Calculated properties

Formula, Symmetry, System, Method, Remark, Result
gas-phase dissociation IrCp(thf) → Ir(thf) + Cp, -, thf: tetrahydrofuran, ωB97M-V//ωB97X-D3(BJ), "not checked against measurements; includes a large, rough spin-orbit shift; a ground state's spin is unsure", bond dissociation energy D_0 3.54 eV
wurtzite-type AlN substituted with magnesium on 6.25% of the cation sites and compensating nitrogen vacancies on 2.08% of the nitrogen sites, -, "stress-free, one quasi-random Al45Mg3N47 cell", r²SCAN+rVV10, -, ρ 3.183 g/cm^3; effective polar phonon frequency perpendicular to c 658 1/cm; effective polar phonon frequency (∥ c) 603 1/cm
Al/Rh-terminated RhAl(110) with adsorbed AlH₂F, -, -, rev-vdW-DF2, this method missed its lab check on binding energies, harmonic Gibbs free energy of adsorption at 10 Pa and 200 °C -1.91 eV; harmonic Gibbs free energy of adsorption at 10 Pa and 300 °C -1.67 eV; harmonic Gibbs free energy of adsorption at 10 Pa and 400 °C -1.44 eV
PF₂⁺ + O + 2e⁻ channel in electron ionization of gaseous POF₂, -, -, CCSD(T)//ωB97X-D3(BJ), not checked against measurements, 0 K thermochemical threshold energy 13.92 eV
gaseous V(NMe2)4⁺, -, "singlet, cation of: tetrakis(dimethylamido)vanadium", ωB97X-D3(BJ), -, charge on the V atom from Hirshfeld population analysis (HPA) 0.50 e; sum of Hirshfeld atomic charges within each NMe2 ligand 0.13 e
symmetric Σ17 (223) [1-10] tilt grain boundary in face-centered cubic copper, -, -, PBEsol, the same calculation in r2SCAN missed its lab check; may depend on the cell's size, GBE (grain boundary energy) 0.722 J m⁻²
"non-polar orthorhombic (Pbcn) HfO2 with Ce on 12.5% of the cation sites, with the dopants filling adjacent cation planes in turn, normal to the polar phase's b axis", -, "stress-free, Hf28Ce4O64 cell", HSE06 on r²SCAN+rVV10 geometries, not checked against measurements, total energy difference with respect to the polar Pca2_1 polymorph -3.7 meV per formula unit
"Hf₀.₅Zr₀.₅O₂:Y (Pca2₁, 6.25% cation-site substitution, 1.56% of O sites vacant for charge balance)", -, "(111) film at -1% biaxial strain, one quasi-random Hf15Zr15Y2O63 cell, uniform polarization reversal through the tetragonal structure", PBEsol, not checked against measurements; probably an upper bound, switching barrier Eb 47.7 meV per formula unit
gas-phase reaction SbF3 → SbF2 + F, -, -, ωB97M(2)//PBE0-D3(BJ), -, "bond dissociation enthalpy, ΔH_298 486.2 kJ/mol"
an O vacancy in amorphous InGaZnO4 of low density (4.75 g/cm³), -, 168-atom sample no. 2, HSE06 (relaxed in HSE06), a learned potential made the glass; not checked against measurements; the RPA puts such levels lower in energy, "defect level +2/0 below EC (positive = below the CBM), with each charge state at its minimum-energy site 0.26 eV"
alpha-cobalt metal, -, substitutional Au, RPBE, this method missed its lab check, "relaxation volume 7.8 Å³; dE_f/dε for biaxial strain in the (001) plane, tension positive -145 meV/%; strain derivative of the defect formation energy under uniaxial tension along [100] -41 meV/%"
aqueous reaction Si(OH)3(CH=CH2) + H2O → CH2(=CH2) + Si(OH)4, -, "undissociated molecules at 1 mol/L in pure water, no explicit solvent", ωB97M-V/SMD//B3LYP-D4, checked against only a few measurements, Gibbs free energy change for the reaction at 25 °C -103.3 kJ/mol; electronic reaction energy -91.2 kJ/mol
a-HfO₂ slab with 6.7 surface OH per nm², -, "reaction [C4H9S]* + HfCp2Cl2 → Cl* + [C4H9S]Hf(C5H5)2Cl (HfCp2Cl2 = dichlorobis(cyclopentadienyl)hafnium) at a full inhibitor layer of butanethiol (bound by BuSH + OH* → C4H9S* + H2O; 3.3 per nm²), 1.19 nm² cell", HSE06-D3(BJ)//r²SCAN+rVV10, not checked against measurements; one patch of a glass that a learned potential made, adsorbed-product state energy with respect to the isolated reactants -0.49 eV
c-CH(O)CH₂CH₂CHCHCH₂CH₂CH/Ir(111), -, -, optB88-vdW//rev-vdW-DF2, "the same calculation in rev-vdW-DF2 missed its lab check; some starts fell apart, so it may be short-lived", "energy of formation from H₂O(g), CH₄(g) and H₂(g) 6.83 eV"
TaH₂Cl₂ + Cl⁺ + 2e⁻ channel in the electron ionization of gas-phase TaH₂Cl₃, -, -, B2GP-PLYP-D3(BJ)//ωB97X-D3(BJ), not checked against measurements, 0 K thermochemical threshold energy 17.12 eV
gaseous SnF4(CO), -, name: carbonyltetrafluorotin, ωB97M-V//ωB97X-D3(BJ), -, F 2p component of the MO emptied upon vertical ionization 65 %; C 2s component of the MO emptied upon vertical ionization 20 %; C 2p component of the MO emptied upon vertical ionization 10 %; root-mean-square orbital radius r_rms of the electron removed by vertical ionization 2.0 Å
diamond (space group Fd-3m) doped with 0.781 at.% substitutional nitrogen on carbon sites (1.4×10²¹ atoms/cm³), -, "periodic array of neutral dopants, at the undoped r2SCAN lattice, site symmetry 3m, no spin-orbit coupling", TASK on r²SCAN geometries, not checked against measurements, computed mean energy of the majority-spin N p level in the gap (above the valence band edge) 2.19 eV; computed bottom of the majority-spin N p level in the gap (above the valence band edge) 2.00 eV; computed top of the majority-spin N p level in the gap (above the valence band edge) 2.35 eV; occupancy of the majority-spin N p level in the band gap 100 %; share on N of the majority-spin N p level in the gap 26 %
TiNi₂Cu, No. 59, with the a axis shorter than b, LAK, not checked against measurements, AFS (sum of spin-up and spin-down) 25.7 Å⁻²; average carrier speed at the Fermi level 4.23 ×10⁵ m/s; DOS at EF 0.505 states/(eV atom)
gaseous SiHMe, -, name: hydrido(methyl)silicon, PBE0-D3(BJ)//ωB97X-D3(BJ), not checked against measurements, VIE 8.57 eV; adiabatic ionisation potential (AIP) 8.16 eV; electron affinity (vertical) 0.76 eV; VDE (anion) 0.88 eV
wurtzite AlN doped with 16.7% Y on the cation sites, -, "stress-free, one quasi-random Al40Y8N48 cell", r²SCAN+rVV10, -, ρ 3.731 g/cm^3; effective polar phonon frequency perpendicular to c 600 1/cm; effective polar phonon frequency (∥ c) 520 1/cm
amorphous In-Ga-Zn-O (In:Ga:Zn = 2:1:2), -, "Zn atom (with a share of the trapped electrons; neighbours O at 1.98 and 2.07 Å; nearest metal Zn at 2.41 Å; 2.55 Å from the defect) at an O vacancy holding one H (charge -1; as H on metal; the missing O was bonded to 2 In and 2 Zn; nearest metals In at 2.2 Å, In at 2.2 Å, Zn at 2.5 Å, Zn at 2.9 Å and Zn at 3.0 Å)", HSE06 on r²SCAN geometries, "such values missed their lab check; a learned potential made the glass; it may ionize in a larger cell; metals trap two of the electrons, and in HSE06 such forms are almost never as stable as charge +1; includes a lasting rearrangement of the glass", QCC C_Q for Zn-67 36.2 MHz; quadrupole asymmetry parameter η 0.53
gas-phase ion-pair formation e⁻ + Sn(OMe)2 → Sn(OMe)⁺ + OCH3⁻ + e⁻, -, -, PBE0-D3(BJ)//ωB97X-D3(BJ), not checked against measurements, 0 K thermochemical threshold energy 8.41 eV
peracetic acid oxidation of the Ge-H bond of the germanium model cluster GeH(GeH₃)F-H in water, -, "3 further explicit waters, etchant at 1 mol/L, multistep oxidation", PBE0-D3(BJ)/SMD//B3LYP-D4, "this method missed its lab check; B3LYP-D4 and ωB97M-V disagree, so the saddle may be misplaced; ωB97M-V's barriers for Ge and SiGe are far above those from measured etch rates", "ΔG‡(25 °C, largest rise from reactants or any earlier minimum) 105.5 kJ/mol; decadic logarithm of the Eyring–Polanyi rate per bond in s⁻¹ at 25 °C with etchant at 1 mol dm⁻³ -5.7"
Ru (ruthenium metal), No. 194, "randomly distributed substitutional Si on Ru sites, 3.1 per 100 lattice sites", LDA on PBEsol geometries, -, DOS at EF 0.79 states/(eV atom)